Simulation summary

LDA run on Ag3La2GaO6 (space group No. 12) (remark: doubtful: it includes the strain energy of another functional's geometry) finished: alloy formation enthalpy from the R-3m parent compounds AgGaO2 and AgLaO2 = 97.80 meV per atom
AM05 run on Ag3LaGa2O6 (space group No. 12) (remark: doubtful: it includes the strain energy of another functional's geometry) finished: alloy formation enthalpy from the R-3m parent compounds AgGaO2 and AgLaO2 = 84.75 meV per atom